Computed values

Calculations on an individual Al atom on the (110) surface of Mo with transition-state theory on PBEsol with r2SCAN+rVV10's prefactor (remark: the same calculation in r2SCAN+rVV10 missed its lab check on barriers) yield a single-path hopping rate in the most favorable direction at 25 °C of 61000 s⁻¹, a single-path hopping rate in the most favorable direction at 100 °C of 2.3e+06 s⁻¹, a single-path hopping rate in the most favorable direction at 250 °C of 1.4e+08 s⁻¹ and a single-path hopping rate in the most favorable direction at 400 °C of 1.4e+09 s⁻¹.
With r2SCAN, we obtain for an O atom (bonded to 1 In, 1 Ga and 1 Zn; 3.12 Å from the defect) at interstitial H (charge +1; as a hydroxyl; nearest metals Ga at 2.4 Å, Zn at 2.4 Å, Zn at 2.6 Å, Zn at 2.9 Å and Zn at 3.2 Å) in a-InGaZnO<sub>4</sub> (cooling rate 270 K/ps) (remark: not checked against measurements; a learned potential made the glass; without the cell's charged background, about 0.2 eV higher per unit of positive charge; with the core hole its sign may differ) an initial-state O 1s binding energy relative to the average for oxygen in the defect-free film of 0.01 eV and a change in the atom's initial-state O 1s binding energy on introducing the defect of 0.45 eV.
With ωB97M-V//r2SCAN+rVV10, we obtain for Si(100)-(2×1) with one H on each dimer atom and adsorbed Mo(CO)6 (coverage 0.85 per nm², intact) (remark: not checked against measurements) an adsorption energy (negative if bound) of -0.51 eV.
Calculations on gaseous GeCl3(NCO)⁺ (doublet, cation of: trichloro(isocyanato)germane) with ωB97X-D3(BJ) yield a maximum Hirshfeld spin population on a single Cl atom of 0.07 and a Hirshfeld spin population on the isocyanato ligand of 0.91.
Calculations on O-atom loss on electron ionization of gaseous Si(O)H (products: SiH⁺ + O + 2 e⁻) with ωB97M-V//ωB97X-D3(BJ) (remark: not checked against measurements) yield a thermodynamic threshold (T = 0 K) of 13.70 eV.
With HISS, we obtain for N on the O site (N<sub>O</sub>) in monoclinic HfO<sub>2</sub> (on O bonded to 3 Hf at 2.08 Å on average, magnetization 0 μB per cell at charge +3 and 1 μB per cell at charge +2, not the lowest-energy form at charge +3) (remark: one charge is never the lowest (negative U); a lower electronic state was found; the host itself traps this carrier about as well; this method missed its lab check) a trap level E<sub>t</sub> − E<sub>v</sub> (2+/3+) of 0.77 eV and a trap depth E<sub>c</sub> − E<sub>t</sub> (2+/3+) of 5.81 eV.
With dielectric-dependent range-separated hybrid r2SCAN, we obtain for C_Cl in free-standing monolayer BiOCl (remark: a further charge may be stable) a most stable charge state for E<sub>F</sub> at midgap of 2 e, a highest thermodynamically stable charge state of 2 e and a minimum stable charge state of -2 e.
Calculations on the gas-phase reaction Si(CH3)3(N(C(CH3)(NCH(CH3)2))(CH(CH3)2)) → Si(CH3)3(N(C(CH3)(NH))(CH(CH3)2)) + CH3CHCH2 with PBE0-D3(BJ) (remark: not checked against measurements; a species has a lower, rearranged form) yield a molar reaction enthalpy at 298 K of 84.5 kJ mol⁻¹ and an entropy change of the reaction at 298 K and 1 bar of 186 J/(mol K).
Calculations on an O atom (in C5H7CuO2; bonded to C, and to Ru of the surface) of the adsorbed product of the step Cu(acac)2 → Cu(acac)* + acac* on pristine Ru(0001) (surface coverage 0.99 nm⁻²) with r2SCAN ΔSCF on r2SCAN+rVV10 geometries (remark: not checked against measurements; the product may have lower forms) yield an O 1s binding energy shift relative to O bonded to 2 H in gas-phase H<sub>2</sub>O, with the work function of the adsorbate-free surface added of -4.08 eV, an initial-state O 1s binding energy shift (vs. O bound to 2 H in gaseous H<sub>2</sub>O, work function of the adsorbate-free surface added) of 1.16 eV and an O 1s binding-energy shift due to final-state effects, relative to oxygen bonded to 2 hydrogen atoms in gaseous H<sub>2</sub>O, after adding the work function of the surface without adsorbates of -5.24 eV.
Calculations on C on the As site (C<sub>As</sub>) in InAs (charge state -1) with PBEsol (remark: the host's gap nearly or wholly closes in this functional) yield an on-site IFC of C (isotropic) of 11.7 eV/Å².
With PBE0-D3(BJ)//ωB97X-D3(BJ), we obtain for gaseous GeEt3Cl (name: chlorotriethylgermane) (remark: not checked against measurements) a vertical ionization energy of 9.35 eV and an adiabatic ionisation potential (AIP) of 8.65 eV.
With r2SCAN, we obtain for the antiphase boundary on (110) in ZnSe [F-43m] (after sliding sideways from the ideal structure) (remark: not checked against measurements) a fault energy per unit area of 1940 mJ/m².
Calculations on gaseous SnClBr2 (name: dibromochlorotin) with B2GP-PLYP-D3(BJ)//ωB97X-D3(BJ) (remark: not checked against measurements) yield a vertical ionization energy of 9.18 eV, an adiabatic ionisation potential (AIP) of 8.37 eV, a vertical electron affinity of 3.32 eV, an EA_adiab of 4.07 eV and an anion VDE of 4.46 eV.
Calculations on an O atom (neighbours Ga at 1.85 Å (which has 4 O), Zn at 1.94 Å (4 O), Zn at 2.04 Å (4 O), In at 2.39 Å (4 O); 2.77 Å from the defect) at an O vacancy (charge +1; the missing O was bonded to 2 In, 1 Ga and 1 Zn; nearest metals Zn at 1.6 Å, In at 1.9 Å, In at 2.4 Å, Ga at 2.6 Å and Ga at 3.7 Å) in a-In–Ga–Zn–O with cation ratio In:Ga:Zn = 2:3:1 with r2SCAN (remark: a learned potential made the glass; it may ionize in a larger cell; this form is never the stable one in HSE06) yield a s-projected atomic spin population (PAW sphere) of 0.011 electrons and a p-orbital spin population in the atom's PAW sphere of 0.053 electrons.
Calculations on tricarbonyl(trimethylenemethane)ruthenium adsorbed on Cu<sub>2</sub>O(100) surface bearing 5.6 bridging OH groups per nm², representing the native oxide of copper (supercell area of 1.43 nm²) with transition-state theory on HSE06-D3(BJ)//r2SCAN+rVV10 (remark: not checked against measurements) yield an Arrhenius activation energy of molecular desorption at 250 °C of 0.70 eV, a common logarithm of k<sub>des</sub> in s⁻¹ for the molecularly adsorbed species leaving intact at 150 °C of 8.6, a common logarithm of k<sub>des</sub> in s⁻¹ for the molecularly adsorbed species leaving intact at 250 °C of 10.2, a common logarithm of k<sub>des</sub> in s⁻¹ for the molecularly adsorbed species leaving intact at 350 °C of 11.3 and a common logarithm of k<sub>des</sub> in s⁻¹ for the molecularly adsorbed species leaving intact at 450 °C of 12.0.
Calculations on a Si atom (bonded to 4 O at 1.58 to 1.66 Å; 4.4 Å from the defect's centre; 2.4 Å into the amorphous SiO2 from the interface at the N face (000-1) of GaN) at interstitial H (charge -1; 4.0 Å into the amorphous SiO2 from the interface at the N face (000-1) of GaN) in a stack of GaN with SiO<sub>2</sub> films on its polar faces with HSE06 (remark: one small model of the interface; atoms move off their sites) yield an IAO-derived net atomic charge q(Si) in the ground state of 1.79 e.
With ωB97M-V//ωB97X-D3(BJ), we obtain for the gas-phase oxidative addition of CH4 to RhCl(PF3) to form RhH(CH3)Cl(PF3) (remark: this method missed its lab check on activation energies) an enthalpic barrier at 298 K from infinitely separated reactants along the singlet reaction path of 12.2 kJ mol⁻¹.
Calculations on the reaction B-N + H2O → B-OH + H-N of one molecule with one B-N bond in amorphous SiBCN with 8% H (modelled as Si28B24N54C8H10) (at one 1.51 Å bond picked as typical, with the attacked B bonded to 2 N and 1 C, and the leaving N to 1 B and 2 Si at angles of 124° and 140° to the bond) with r2SCAN on r2SCAN+rVV10 geometries (remark: not checked against measurements; the glass is a bond-switching model; this glass's gap and easiest reactions may be those of defects) yield a ΔE(free molecule + empty glass → pre-reaction complex) of -0.33 eV.
Calculations on isolated Rh atom on substrate-free 1H-WS<sub>2</sub> single layer with a same-side S vacancy pair on nearest-neighbour sites of the upper face with RPBE on r2SCAN+rVV10 geometries (remark: the same calculation in r2SCAN+rVV10 missed its lab check) yield a maximum binding energy over all sites, relative to the free atom (positive = bound) of 4.15 eV, an energy at the top of the pass-through barrier, relative to the atom far from the sheet of 0.07 eV, a most favorable site energy, adatom on the perfect sheet as reference of -2.10 eV and an energy change from an adatom on the pristine sheet to the transition state for crossing the sheet of 2.12 eV.
Calculations on cleavage on the (0001) plane of SiO2 [P3121] (α-quartz structure, cut between atomic planes 0.54 Å apart, with O outermost on both sides) with r2SCAN yield a traction at a rigid opening displacement of 1.05 Å of 38.0 GPa, a traction at a rigid opening displacement of 1.4 Å of 22.9 GPa, a traction at a rigid opening displacement of 1.9 Å of 9.11 GPa, a traction at a rigid opening displacement of 2.6 Å of 2.47 GPa and a traction at a rigid opening displacement of 3.6 Å of 0.49 GPa.
Calculations on the reaction Al(CH3)ClF* → Al(CH3)F* + Cl* on Al-terminated γ-TiAl(110) with r2SCAN+rVV10//rev-vdW-DF2 (remark: the same calculation in rev-vdW-DF2 missed its lab check; the slab's lower magnetic state isn't used) yield a transition-state energy relative to the adsorbed reactant of 0.30 eV and a saddle-point energy with respect to the gaseous reactant of -1.72 eV.
With HSE06, we obtain for Ta on Mo's site in free-standing monolayer 2H-MoTe2 (remark: such sites, shapes and spins missed their lab check) a total spin magnetization for charge state -1 of 0.0 Bohr magnetons, a nearest-neighbor distance of the Ta atom (to Te) in the -1 charge state of 2.75 Å and a Bader charge of the Ta atom in charge state -1 of 1.31 e.
Calculations on TaCl<sub>4</sub>(ads) on TaSi<sub>2</sub>(10-12) with Si termination with RPBE//rev-vdW-DF2 (remark: the same calculation in rev-vdW-DF2 missed its lab check on binding energies; some starts fell apart, so it may be short-lived) yield a ΔG<sub>ads</sub> (harmonic approximation, 200 °C, 10 Pa) of 0.53 eV, a ΔG<sub>ads</sub> (harmonic approximation, 300 °C, 10 Pa) of 0.82 eV and a ΔG<sub>ads</sub> (harmonic approximation, 400 °C, 10 Pa) of 1.11 eV.
Calculations on the H–Si complex (H<sub>i</sub>–Si<sub>C</sub>) in cubic diamond (C) (charge +1, C1 symmetry, local vibrational mode: the highest of 2, an asymmetric C-H-C stretch) with r2SCAN yield a fraction of the mode's kinetic energy localized on the defect's H atom of 0.97 and an angle between ⟨111⟩ and the displacement of the defect H atom of 1 °.
Calculations on an O atom (bonded to 2 Ga and 1 Zn; 3.59 Å from the defect) at interstitial H (charge -1; as a hydroxyl; nearest metals Zn at 2.5 Å, Ga at 2.5 Å, In at 2.6 Å, Zn at 2.6 Å and Zn at 2.9 Å) in a-In–Ga–Zn–O with cation ratio In:Ga:Zn = 1:3:6 with HSE06 on r2SCAN geometries (remark: such values missed their lab check; a learned potential made the glass; metals trap two of the electrons, and in HSE06 such forms are almost never as stable as charge +1; includes a lasting rearrangement of the glass) yield an electric quadrupole coupling constant C_Q of the O-17 nucleus of 5.44 MHz.
Calculations on the removal of one surface atom as AlF3(g) on F-modified α-Al<sub>2</sub>O<sub>3</sub>(0001) with 15.3 nm⁻² bridge-bonded F, after 2:1 F-for-O substitution of 1.5 O nm⁻² (cell area 1.37 nm²) with rev-vdW-DF2//r2SCAN+rVV10 (remark: not checked against measurements; a rebuilt layer, which a real surface needn't reach; an upper bound) yield a removal energy at the easiest site found, with any ligands taken from the surface of 2.82 eV.
With r2SCAN+rVV10, we obtain for a fully strained (unrelaxed in-plane) epitaxial Pt layer on Os(0001) (1 ML) a work function Φ of 5.37 eV, a shortest bond from the contact layer to a substrate Os atom of 2.79 Å, a q<sub>Bader</sub> per atom (first layer) of -0.18 e, an abs(μ<sub>spin</sub>) per atom (Hirshfeld, top layer) of 0.00 Bohr magnetons and a top-layer d-band center, ε<sub>d</sub> − E<sub>F</sub> of -2.77 eV.
Calculations on Cu adatom on suspended single-layer 1H-MoS<sub>2</sub> with a single Nb_Mo substitution (adatom at its binding site) with r2SCAN+rVV10 yield a net atomic charge of Cu from Bader analysis of 0.57 e, an atomic moment of copper by Hirshfeld analysis of 0.00 Bohr magnetons, a total magnetic moment of 0 Bohr magnetons, a r<sub>min</sub>(Cu–S) of 2.21 Å and a r<sub>min</sub>(Cu–Nb) of 2.67 Å.
With r2SCAN+rVV10, we obtain for monoclinic (P21/c) Hf0.75Zr0.25O2 with Sr on 3.12% of the cation sites and compensating vacancies on 1.56% of the O sites (stress-free, one quasi-random Hf23Zr8SrO63 cell) (remark: not checked against measurements) a polycrystalline bulk modulus in the Hill approximation of 179 GPa and an arithmetic mean of the Voigt and Reuss shear moduli of 96 GPa.
With optB88-vdW//rev-vdW-DF2, we obtain for CH<sub>3</sub>* + O* → CH<sub>2</sub>* + OH* on Rh(211) (remark: not checked against measurements) a reaction energy with each species adsorbed separately of -0.20 eV.
Calculations on gaseous WFCl2⁻ (quintet, anion of: dichlorofluorotungsten) with r2SCAN-D4//ωB97X-D3(BJ) (remark: the singlet is spin-contaminated, so the true gap may differ much; a ground state's spin is unsure) yield a ΔE(quintet → singlet) excluding zero-point energy of 0.40 eV.
Calculations on the P-4m2 phase of Si<sub>3</sub>Ge with boron substituted for 0.694% of its silicon atoms (2.5×10²⁰ dopants per cm³) (ordered alloy, periodic array of neutral dopants, site beside 4 Si, at the undoped r2SCAN lattice, site symmetry -42m, no spin-orbit coupling) with LAK on r2SCAN geometries (remark: the same calculation in HSE06 missed its lab check; another form is close in energy, and other methods may prefer it) yield an optical mass for E ∥ c in the rigid-band model of the undoped crystal at matched hole density of 0.330 m₀ and a m*<sub>opt</sub> ⊥ c (rigid-band model of the undoped host at the same hole density) of 0.332 m₀.